[Co(SO₄)(H₂O)₅] (solvent: water), octahedral, quartet, ligand bound by 1 sulfuryl O; ligand, in any protonation state: sulfate
functional: ωB97M-V/SMD//B3LYP-D4 with no outer waters
Wiberg bond order from Co to the ligand's sulfuryl O: 0.20
minimum Co–water Wiberg bond order: 0.15
maximum Co–OH₂ Wiberg bond index: 0.16